Calculated properties

P63/mmc Zr(10-10) on P-1 HfZrO4(101) [baddeleyite (-101)] was studied in r2SCAN+rVV10 with HSE06 band edges (remark: this method failed a lab check: a barrier's change between two metals on one substrate), where its E_c − E_F at the interface equals 0.80 eV and its E_F − E_v at the interface equals 4.57 eV.